{"compound": "YTiMoIr2", "space_group": "I-4m2", "method": "DFT-r2SCAN", "phonon-limited resistivity at 300 K [μΩ cm]": 29.5}